DFT (PBEsol) predicts that Ag2InO4Ti in C2/m (remark: not the ground state) has a heat of formation of -1.46 eV atom⁻¹.